## Sr3Ga2As4 (C2/c), +1.6% biaxial strain in (100), no Poisson relaxation
PBEsol results
electron effective mass: 0.31 m0

## Cs2KMoF6 (Fm-3m)
PBEsol results
remark: doubtful
electron effective mass: 4.31 m0